Simulation summary

## Al5 As6 In1 (C222)
LDA results
remark: doubtful
electron effective mass: 0.38 electron masses